Calculated properties

| formula | case | method | remark | result |
|---|---|---|---|---|
| hydrogenated amorphous silicon carbide (SiC:H) with 42% H (modelled as Si40C44H60) | reaction Si-H + H2 → Si-H + H2 of one molecule with one Si-H bond, at one 1.49 Å bond picked for a low transition state, with the attacked Si bonded to 1 H and 3 C, and the leaving H to 1 Si | rev-vdW-DF2 on r2SCAN+rVV10 geometries | the same calculation in r2SCAN+rVV10 missed its lab check on reaction energies; the glass is a bond-switching model; an exchange, so it measures only a rearrangement of the glass | reaction energy (from the free gas and the empty glass, with the by-product removed to the gas, negative if favourable) 0.00 eV |
| bare W(110) | reaction HfCp(OMe)3 → Hf(OMe)3* + C5H5* (HfCp(OMe)3 = (cyclopentadienyl)trimethoxohafnium), 1.13 nm² cell | RPBE//r2SCAN+rVV10 | not checked against measurements | reaction energy (from the separated reactants to the adsorbed products, with the surface annealed) -0.99 eV |
| reaction Si(CH3)3(N(C(CH3)(NCH(CH3)2))(CH(CH3)2))* → Si(CH3)2(N(C(CH3)(NCH(CH3)2))(CH(CH3)2))* + CH3* on Cu(111) | - | RPBE//rev-vdW-DF2 | not checked against measurements | reaction energy (each species adsorbed separately) 1.31 eV |
| reaction Al(N(CH3)2)2(Me-amd)* → Al(N(CH3)2)(Me-amd)* + N(CH3)2* on Al-terminated θ-CuAl2(001) | Me-amd: N,N'-dimethylacetamidinate | RPBE//rev-vdW-DF2 | this method puts whole depositions too far uphill | reaction energy (each species adsorbed separately) -0.06 eV |